crystal, case, functional, remark, result
Pca2_1 Hf0.5Zr0.5O2 (110) slab in vacuum (8 cation layers), "polar axis c, Hf and Zr in alternate planes, in-plane lattice relaxed, with areas as cut, bare", HSE06 on r2SCAN+rVV10 geometries, not checked against measurements; the k-mesh can miss a band edge, Eea relative to the bulk conduction-band edge (mean of both sides) 1.19 eV
Pca2_1 ZrO2 (101) slab in vacuum (8 cation layers), "Ps along c, 1 × (F⁻ adsorbed on the + face, F replacing O on the − face) per cell of area 37 Å²", one-shot HSE06 on r2SCAN+rVV10 orbitals and geometries, not checked against measurements; the k-mesh can miss a band edge, "electron affinity E_vac − EC (bulk EC, surface with positive bound polarization charge) 2.03 eV; bulk-referenced electron affinity (negative polarization face) 2.71 eV"
"substrate-free ultrathin film of anatase-type TiO2 (parent space group I41/amd, (101) orientation, 4 cation layers)", unpassivated, r2SCAN+rVV10, not checked against measurements; the k-mesh can miss a band edge, Eea relative to the bulk conduction-band edge (mean of both sides) 5.20 eV
free-standing (-111) slab of monoclinic (P21/c) HfO2 with 5 cation layers, after adsorption of 1 HCl per 44 Å² on each of the two surfaces, r2SCAN+rVV10, not checked against measurements; sensitive to the arrangement of H; the k-mesh can miss a band edge, Eea relative to the bulk conduction-band edge (mean of both sides) 2.83 eV